DFT results

Re4CoNiSn6 (Immm)
functional: DFT-HSE06
computed band gap: 0.0 eV

CsNa2Bi (Pmmn), -1.5% uniaxial strain along [010], other dimensions held
functional: TPSS
remark: doubtful: the gap is so narrow that the bands may be crossed or inverted
computed band gap: 0.1 eV

NaCu$_{4}$P$_{3}$ (No. 166)
functional: HSE03
computed band gap: 0.0 eV

Ga$_{3}$AlAs$_{2}$Bi$_{2}$ (No. 25), in the Ga$_{3}$AlAs$_{2}$Sb$_{2}$ lattice
functional: DFT-HSE06
computed band gap: 0.2 eV

Co$_{4}$GaAl$_{2}$Sn (No. 47)
functional: LDA (VWN)
computed band gap: 0.0 eV

TiHg (No. 123)
functional: DFT-HSE06
computed band gap: 0.0 eV

BaZn$_{2}$Ni (No. 160)
functional: HSEsol
computed band gap: 0.0 eV

TiNbGeC (No. 164)
functional: DFT-HSE06
computed band gap: 0.0 eV

Ag2BeGeSeTe3 (P1), +3% biaxial strain in the (001) plane
functional: DFT-HSE06
computed band gap: 1.3 eV

Ca$_{2}$Cd$_{3}$Se$_{4}$Te (No. 8), +2.25% [100] uniaxial strain, lateral dimensions fixed
functional: optB88-vdW
computed band gap: 0.5 eV

Mg2HgI4 (R-3m)
functional: DD-r2SCANH
computed band gap: 4.3 eV

KRbAl2S4 (Pm)
functional: DFT-HSE06
computed band gap: 4.3 eV

AlSiAs (Cm)
functional: GW (G0W0 from r2SCAN)
computed band gap: 1.6 eV

In$_{2}$O$_{3}$ (indium sesquioxide) (No. 12)
functional: DFT-HSE06
computed band gap: 2.1 eV
experimental value: In2O3 (Ia-3): band gap 2.62 eV (single crystal, indirect forbidden transition, optical absorption)

NaFeO6Br (P312)
functional: GW (G0W0 from r2SCAN)
computed band gap: 1.5 eV

chalcopyrite ZnSnAs2 (I-42d), +0.5% biaxial strain in the (001) plane
functional: HSE12s
computed band gap: 0.8 eV
experimental value: unstrained ZnSnAs2 (I-42d): band gap 0.67 eV